Calculated properties

Compound	System	Method	Remark	Apparent barrier (transition state vs. separated reactants) [eV]	ΔE‡ (from the adsorbed state) [eV]
amorphous SiO₂ with 4.1 OH/nm²	reaction [CH3O3S]* + HfCl4 → Cl* + [CH3O3S]HfCl3 at a full inhibitor layer of methanesulfonic acid (bound by MeSO3H + OH* → CH3SO3* + H2O; 3.4 per nm²), less one molecule per cell,, 1.45 nm² supercell	rev-vdW-DF2//r2SCAN+rVV10	not checked against measurements; an unconfirmed saddle; one patch of a glass that a learned potential made; the slab has a lower form	0.07	0.97